Fe4Re (space group Fmmm) by r2SCAN with spin-orbit coupling in second variation -> orbital magnetic moment of the most magnetic atom (r2SCAN) 0.046 μB
Fe7WC (space group I-4m2) by r2SCAN with spin-orbit coupling in second variation -> orbital magnetic moment of the most magnetic atom (r2SCAN) 0.046 μB
Co2B (space group P6222) by r2SCAN with spin-orbit coupling in second variation -> orbital magnetic moment of the most magnetic atom (r2SCAN) 0.048 μB
Fe2NbB4 (space group Immm) by r2SCAN with spin-orbit coupling in second variation -> orbital magnetic moment of the most magnetic atom (r2SCAN) 0.047 μB